Calculated properties

Within HSEsol, TiTaVRh (F4̄3m, cubic) is found to have a theoretical VBM–CBM gap of 0.00 eV.
Within HISS, SrMn₂P₂ (P3̄m1, trigonal) (remark: doubtful: it relaxed to a cell whose proportions differ from the given one's by over 8%) is found to have a theoretical VBM–CBM gap of 0.53 eV.